DFT results

Q: What does vdW-DF2 give for Rb₂YScSe₂S₂ (No. 10)?
A: The theoretical electronic band gap is 1.74 eV.

Task: estimate the rMS-RPBEl result for TiCoNiGa (No. 119) (at 4 GPa).
Answer: theoretical electronic band gap 0.00 eV